According to PBEsol, ε-titanium dihydride (with +1.6% equibiaxial strain applied parallel to (001)) (remark: doubtful: the average over energy may be far from the value at the Fermi level itself, and can even change the other way) has an electronic DOS in a window of about ±0.4 eV centered on the Fermi energy of 0.348 states/eV per atom.
According to rev-vdW-DF2, a Cd-for-Bi substitution in Laves phase CsBi$_{2}$ (space group Fd-3m) (1/16 substitution) (remark: doubtful) has an electronic DOS in a window of about ±0.4 eV centered on the Fermi energy of 0.375 states/eV per atom.
According to PBEsol, Li substituting for Cu (next to 2 Au and 6 Bi) in AuCu2Bi3 (space group P-3m1) (8.33% Li) has an electronic DOS in a window of about ±0.4 eV centered on the Fermi energy of 0.407 states/eV per atom.
According to r²SCAN, Sn substituting for Zr (site 1 of 2) in HfZr3Nb2N6 (space group P-6m2) (16.7% Sn) has an electronic DOS in a window of about ±0.4 eV centered on the Fermi energy of 0.317 states/eV per atom.